Calculated properties

| formula | space group | system | functional | remark | result | lab value |
|---|---|---|---|---|---|---|
| CdCrB$_{3}$O$_{7}$ | Cmme, No. 67 | - | PBE+U | - | volume 9.0 Å3/atom | - |
| SnGeSe2 | - | sheet | PBEsol | - | hole effective mass m$_{h}$* harmonically averaged over directions 0.137 m_e | - |
| aluminum arsenide | - | -3% biaxial strain in the (001) plane | GW (G0W0@LDA) | - | computed minimum direct energy gap 2.725 eV | unstrained AlAs (F-43m): smallest direct gap = 3.02 eV (298 K, at zone centre) |
| Ga$_{6}$P$_{5}$As | Pmm2, No. 25 | - | PBE | - | volume 21.3 Å3/atom | - |
| wurtzite magnesium sulphide | P6$_{3}$mc, No. 186 | started as Cmc21 | PBEsol | - | transverse acoustic velocity v$_{T}$ in polycrystalline form 2.927 km/s; Debye temperature Θ$_{D}$ from the average sound velocity 347.5 K | - |
| Na$_{2}$CoSnO$_{4}$ | C2/m, No. 12 | +1% biaxial strain in the (001) plane | r2SCAN | - | lattice constant a 10.92 Å; b-axis length 3.144 Å; lattice constant c 5.431 Å; density ρ 5.203 g/cc; average nearest-neighbor distance ⟨d$_{NN}$⟩ 2.159 Å; distance from cobalt to the closest atom in its first coordination shell 2.132 Å | - |
| Ta2MoCN2 | Amm2 | - | PBEsol | - | density of states within about 0.2 eV of the Fermi energy 0.181 states/eV per atom | - |
| beta-Si3N4 | P63/m | +2% biaxial strain in the (10-10) plane | PW91 | - | hole effective mass m$_{h}$* harmonically averaged over directions 0.987 m_e | - |
| RbMg$_{2}$AsSe | I$\bar{4}$m2, No. 119 | - | r2SCAN | without LO-TO splitting | highest Γ-point phonon frequency 329 cm-1 | - |
| manganese monoxide | R$\bar{3}$m, No. 166 | - | TPSS | - | largest on-site spin moment 4.316 μB | ordered moment = 4.7 μB (NaCl type, rhombohedrally distorted, for Mn) |
| WMo$_{3}$Se$_{8}$ | P$\bar{6}$m2, No. 187 | -0.5% uniaxial strain along [1-100] | PBE+D3(BJ) | - | lowest Γ-point phonon frequency excluding acoustic modes (imaginary reported as negative) 19.58 cm-1; average high-frequency dielectric constant 14.00 | - |
| InAl3O6 | Cm | - | PBE+D3(BJ) | - | m$_{e}$* 0.34 m_e | - |